Computed values

| Crystal | Symmetry | Case | Theory | Remark | Result |
|---|---|---|---|---|---|
| intermetallic Au₅Ag | P6̄m2 | Zn_Ag defect, on 1 of 4 sublattice sites | HSE06 hybrid DFT | doubtful | ΔE_sub -0.41 eV |
| RbScCr2O8 | C2/m | neutral Cr interstitial, 36-atom cell | GW (G₀W₀@r2SCAN) | - | calculated gap between the highest occupied and lowest unoccupied levels 1.863 eV |
| intermetallic Ag₅Cu₄(101̄0) surface | P31m | 4.1 Å thick film | DFT-LDA | - | work function Φ 4.77 eV |
| intermetallic Y₃Co₂Sn₃(010) surface | C2/m | 10.8 Å thick film | r2SCAN meta-GGA | - | density of states within about 0.2 eV of the Fermi energy 0.856 states/eV per atom |
| intermetallic MnPd₄Cu₄ | - | (110)-oriented film, ~11 Å thick, indexed on the ordered crystal's axes, outermost Cu replaced by Au | GGA-PBEsol | - | work function Φ 5.15 eV |
| AuAsS₄ | P1̄ | Au_S⁰ defect (site 3 of 4), 36 atoms per supercell | rVV10 | - | total spin magnetic moment of the cell 1 μ_B; largest on-site spin moment 0.163 μ_B |
| intermetallic Sr₃Al₂Sn₂(100) surface | Immm | 6.7 Å thick film | HSE06 hybrid DFT | - | calculated band-gap energy 0.00 eV |
| titanium selenide (Ti₅Se₈) | C2/m | V_Ti⁰ defect (site 2 of 3), 26 atoms per supercell | r2SCAN meta-GGA | - | density of states within about 0.4 eV of the Fermi energy 0.451 states/eV per atom |
| scandium indium chromium sulfide (ScIn₂CrS₆) | R3 | Cr_Sc⁰ defect, pure-element reservoirs, 40-atom supercell | MS-PBEl | doubtful: it includes the strain energy of another functional's geometry | E_f 3.03 eV |
| lead tantalum vanadium oxide (PbTa₂V₂O₁₁) | R3̄m | - | WC | doubtful: it includes the strain energy of another functional's geometry | formation energy per atom -2.65 eV per atom |
| NaSr₃Sb₂H(010) surface | Immm | 12.2 Å thick film | HISS+SOC | - | calculated minimum vertical band gap 0.542 eV |
| Cd3HgZnS5 | R3m | (11-20) surface, 4.1 Å film | HSE06 hybrid DFT | - | ionization potential 6.49 eV |